Calculated properties

| Crystal | Space group | Method | States at the Fermi level [per eV per atom] |
|---|---|---|---|
| K<sub>3</sub>La<sub>2</sub>PaSe<sub>6</sub> | C2/m | r²SCAN+rVV10 | 0.48 |